First-principles data

Q: What does r²SCAN with half a core hole give for an O atom (neighbours Zn at 1.96 Å (which has 4 O), In at 2.05 Å (6 O), In at 2.07 Å (6 O)) in amorphous InGaZnO4 of low density (5.53 g/cm³) (defect-free, quenched sample 8, 1 eV broadening, energy scale calibrated to ZnO's measured peak) (remark: such values missed their lab check; a learned potential made the glass)?
A: The O K-edge absorption onset at a cross section of 0.25 Mb is 531.15 eV, the intensity-weighted mean energy of the O K-edge absorption (528–548 eV) is 538.44 eV, the location of the 1st of 3 maxima in the O K-edge absorption cross-section is 533.7 eV, the energy of the 2nd of 3 peaks in the O K-edge XANES is 538.0 eV and the position of the 3rd of 3 oxygen K-edge X-ray absorption peaks is 540.4 eV.

Q: What does r²SCAN with a full core hole give for an O atom (neighbours Ga at 1.88 Å (which has 4 O), Ga at 1.88 Å (4 O), Ga at 2.05 Å (5 O)) in amorphous In-Ga-Zn oxide (In:Ga:Zn = 3:2:1) (defect-free, quenched sample 3, 1 eV broadening, energy scale calibrated to ZnO's measured peak) (remark: such values missed their lab check; a learned potential made the glass)?
A: The O K-edge absorption onset at a cross section of 0.25 Mb is 532.53 eV, the intensity-weighted mean energy of the O K-edge absorption (528–548 eV) is 538.73 eV, the location of the 1st of 2 maxima in the O K-edge absorption cross-section is 534.1 eV and the energy of the 2nd of 2 peaks in the O K-edge XANES is 538.2 eV.

Task: estimate the LAK with a full core hole on r²SCAN geometries result for an O atom (neighbours Ga at 1.80 Å (which has 4 O), Ga at 1.92 Å (5 O), In at 2.16 Å (6 O)) in a-In-Ga-O (cation ratio In:Ga = 2:1) (defect-free quenched configuration #5, spectral broadening 1 eV, measured ZnO peak used as the energy calibration standard) (remark: such values missed their lab check; a learned potential made the glass).
Answer: O K-edge absorption onset at a cross section of 0.25 Mb 532.13 eV, intensity-weighted mean energy of the O K-edge absorption (528–548 eV) 538.72 eV, location of the 1st of 4 maxima in the O K-edge absorption cross-section 534.3 eV, energy of the 2nd of 4 peaks in the O K-edge XANES 535.7 eV, position of the 3rd of 4 oxygen K-edge X-ray absorption peaks 540.2 eV and position of the 4th of 4 absorption peaks at the O K edge 546.9 eV

Task: estimate the r²SCAN with a full core hole result for an O atom (neighbours Ga at 1.96 Å (which has 4 O), Zn at 1.97 Å (4 O), Zn at 2.14 Å (4 O), Zn at 2.14 Å (4 O); 1.78 Å from the defect) at an O vacancy (charge +2; the missing O was bonded to 1 Ga and 3 Zn; nearest metals Ga at 1.8 Å, Zn at 2.0 Å, Zn at 2.3 Å, Zn at 2.5 Å and Ga at 2.9 Å) in a-In–Ga–Zn–O with cation ratio In:Ga:Zn = 1:1:4 (1 eV line broadening, absolute energy scale set by the measured peak of ZnO) (remark: such values missed their lab check; a learned potential made the glass).
Answer: O K-edge absorption onset at a cross section of 0.25 Mb 531.95 eV, intensity-weighted mean energy of the O K-edge absorption (528–548 eV) 538.32 eV and E_peak of the O K-edge absorption (single peak) 533.7 eV